DFT results

r2SCAN shifted to the HSE06 gap predicts that GdHoCu2O2S2 (P4mm) has a RI at 589 nm (polarization ⊥ c) of 2.69 and an index of refraction for c-polarized light (589 nm) of 2.56. r2SCAN shifted to the HSE06 gap gives LaBiCu2O2Se2 (P4mm) a RI at 589 nm (polarization ⊥ c) of 3.26 and an index of refraction for c-polarized light (589 nm) of 3.24. r2SCAN shifted to the HSE06 gap predicts that KLiCN2 (P2/c) has an index of refraction for c-polarized light (589 nm) of 1.57, an index of refraction along b at a wavelength of 589 nm of 1.86 and a refractive index at 589 nm normal to the bc plane of 1.87. r2SCAN+rVV10 shifted to the HSE06 gap predicts that anticotunnite Cs2Se has a real part of the refractive index for E ∥ a at 589 nm of 2.11, an index of refraction along b at a wavelength of 589 nm of 2.11 and an index of refraction for c-polarized light (589 nm) of 2.15. r2SCAN+rVV10 shifted to the HSE06 gap predicts that C7H6N4S (P-1) has a n (λ = 589 nm, E at 31° to a) of 1.56, a real part of the refractive index at 589 nm with the electric field 13° off the b axis of 2.07 and a principal refractive index at 589 nm (axis inclined 24° to c) of 2.39. r2SCAN+rVV10 shifted to the HSE06 gap gives SrP2S6 (C2/c) a refractive index (589 nm, nearly ⊥ bc plane) of 2.41, an index of refraction along b at a wavelength of 589 nm of 2.43 and a principal refractive index at 589 nm (axis inclined 10° to c) of 2.46. r2SCAN+rVV10 shifted to the HSE06 gap predicts that C5H3N2S2 (P2_1) has a real part of the refractive index for E ∥ a at 589 nm of 0.60, an index of refraction at 589 nm for light polarized perpendicular to the ab-plane of 2.33 and an index of refraction along b at a wavelength of 589 nm of 2.66. r2SCAN+U+rVV10 shifted to the HSE06 gap predicts that V3SBr6Cl (Cm) has a principal refractive index at 589 nm (axis inclined 37° to c) of 2.27, a n (λ = 589 nm, E at 37° to a) of 2.58 and an index of refraction along b at a wavelength of 589 nm of 2.83. r2SCAN+U shifted to the HSE06 gap gives BaFe2Nb2(PO4)6 (P2_1/c) an index of refraction along b at a wavelength of 589 nm of 1.81, a principal refractive index at 589 nm (axis inclined 46° to c) of 1.82 and a n (λ = 589 nm, E at 40° to a) of 1.83. r2SCAN+rVV10 shifted to the HSE06 gap predicts that AgVO3·H2O (Pnma) has a real part of the refractive index for E ∥ a at 589 nm of 2.22, an index of refraction along b at a wavelength of 589 nm of 2.04 and an index of refraction for c-polarized light (589 nm) of 2.07. r2SCAN+rVV10 shifted to the HSE06 gap predicts that MgZnSnSe4 (I-4) has a RI at 589 nm (polarization ⊥ c) of 2.75 and an index of refraction for c-polarized light (589 nm) of 2.83. r2SCAN shifted to the HSE06 gap gives Ti2Pt2AlSb (I-42d) a RI at 589 nm (polarization ⊥ c) of 5.65 and an index of refraction for c-polarized light (589 nm) of 5.52. As measured, Ca2Mg5Si8O22(OH)2 (C2/m) has a refractive index of 1.61 (tremolite, at 589 nm, mean index). r2SCAN shifted to the HSE06 gap predicts that tremolite Ca2Mg5Si8O22(OH)2 has a principal refractive index at 589 nm (axis inclined 38° to c) of 1.60, an index of refraction along b at a wavelength of 589 nm of 1.61 and a n (λ = 589 nm, E at 23° to a) of 1.62. r2SCAN+U shifted to the HSE06 gap predicts that Mn2O3F (Imma) has a real part of the refractive index for E ∥ a at 589 nm of 3.08, an index of refraction along b at a wavelength of 589 nm of 3.66 and an index of refraction for c-polarized light (589 nm) of 3.34. r2SCAN shifted to the HSE06 gap with spin–orbit coupling predicts that LiBiSeS (R3m) has a RI at 589 nm (polarization ⊥ c) of 4.31 and an index of refraction for c-polarized light (589 nm) of 3.89. r2SCAN shifted to the HSE06 gap gives LiLa2TcO6 (P21/c) an index of refraction along b at a wavelength of 589 nm of 0.57, a principal refractive index at 589 nm (axis inclined 55° to c) of 0.84 and a n (λ = 589 nm, E at 20° to a) of 1.67. r2SCAN shifted to the HSE06 gap gives Ba2Ge5N8 (Pmn21) a real part of the refractive index for E ∥ a at 589 nm of 2.23, an index of refraction along b at a wavelength of 589 nm of 2.28 and an index of refraction for c-polarized light (589 nm) of 2.24. r2SCAN shifted to the HSE06 gap predicts that Cm2Ta2O7Cl2 (C2/m) has a refractive index at 589 nm nearly normal to the ab plane of 2.13, a n (λ = 589 nm, E at 3° to a) of 2.15 and an index of refraction along b at a wavelength of 589 nm of 2.17. r2SCAN+rVV10 shifted to the HSE06 gap predicts that Tl2TcI2Cl4 (C2/m) has a principal refractive index at 589 nm (axis inclined 24° to c) of 2.57, a real part of the refractive index at 589 nm with the electric field 15° off the b axis of 2.60 and a n (λ = 589 nm, E at 55° to a) of 2.85. r2SCAN shifted to the HSE06 gap gives Li2ZnGeO4 (Pmn2_1) a real part of the refractive index for E ∥ a at 589 nm of 1.76, an index of refraction along b at a wavelength of 589 nm of 1.74 and an index of refraction for c-polarized light (589 nm) of 1.75. r2SCAN shifted to the HSE06 gap predicts that Rb5UO6 (C2/m) has an index of refraction along b at a wavelength of 589 nm of 1.82, a real part of the refractive index for E ∥ a at 589 nm of 1.83 and an index of refraction at 589 nm for light polarized perpendicular to the ab-plane of 2.30. r2SCAN shifted to the HSE06 gap gives Rb2ZnPd2O6 (C2/m) an index of refraction at 589 nm for light polarized perpendicular to the ab-plane of 2.15, a real part of the refractive index for E ∥ a at 589 nm of 2.57 and an index of refraction along b at a wavelength of 589 nm of 2.57. r2SCAN+U+rVV10 shifted to the HSE06 gap gives MnH10As4O16 (P-1) a principal refractive index at 589 nm (axis inclined 43° to c) of 1.62, a real part of the refractive index at 589 nm with the electric field 30° off the b axis of 1.66 and a n (λ = 589 nm, E at 33° to a) of 1.69. r2SCAN+U shifted to the HSE06 gap gives RbCrMo2O8 (P-3m1) a RI at 589 nm (polarization ⊥ c) of 1.95 and an index of refraction for c-polarized light (589 nm) of 1.94. r2SCAN+U shifted to the HSE06 gap gives CeCoO3 (Cmcm) a real part of the refractive index for E ∥ a at 589 nm of 3.00, an index of refraction along b at a wavelength of 589 nm of 2.81 and an index of refraction for c-polarized light (589 nm) of 2.87. r2SCAN+U+rVV10 shifted to the HSE06 gap predicts that Ti3SBr7 (P3m1) has a RI at 589 nm (polarization ⊥ c) of 2.47 and an index of refraction for c-polarized light (589 nm) of 2.20. r2SCAN shifted to the HSE06 gap with spin–orbit coupling predicts that KTlPbSe2 (C2/m) has a n (λ = 589 nm, E at 25° to a) of 3.11, an index of refraction along b at a wavelength of 589 nm of 3.70 and a principal refractive index at 589 nm (axis inclined 54° to c) of 3.44. r2SCAN shifted to the HSE06 gap predicts that EuI3O9 (P21/c) has an index of refraction along b at a wavelength of 589 nm of 2.03, a principal refractive index at 589 nm (axis inclined 3° to c) of 2.04 and a refractive index (589 nm, nearly ⊥ bc plane) of 2.19. r2SCAN+rVV10 shifted to the HSE06 gap gives Bi2MnSe4 (C2/m) a n (λ = 589 nm, E at 40° to a) of 4.65, an index of refraction along b at a wavelength of 589 nm of 5.15 and a principal refractive index at 589 nm (axis inclined 13° to c) of 5.22. r2SCAN shifted to the HSE06 gap with spin–orbit coupling gives Li2PbGeO4 (Pmn21) a real part of the refractive index for E ∥ a at 589 nm of 2.09, an index of refraction along b at a wavelength of 589 nm of 2.07 and an index of refraction for c-polarized light (589 nm) of 2.06. r2SCAN+rVV10 shifted to the HSE06 gap gives C7H8N2O4S (P-1) a n (λ = 589 nm, E at 30° to a) of 1.55, a real part of the refractive index at 589 nm with the electric field 55° off the b axis of 1.98 and a real part of the refractive index at 589 nm with the electric field 38° off the b axis of 2.03. r2SCAN shifted to the HSE06 gap gives Rb2SOF4 (Cmcm) a real part of the refractive index for E ∥ a at 589 nm of 1.63, an index of refraction along b at a wavelength of 589 nm of 1.51 and an index of refraction for c-polarized light (589 nm) of 1.62.